Compound; System; Method; Remark; Passivation reaction energy (negative if exothermic) exchanging atoms with F2 molecules and O2 molecules (Fermi level at mid-gap of Si) [eV]
O dangling bond (backed by one Si) with F in place of the O near the interface of SiO2 on Si(001) (model 2); at a depth of 3.8 Å in amorphous SiO₂ from interface 2; r2SCAN; "one site in one model; its depth differs with its charge; not checked against measurements"; -2.78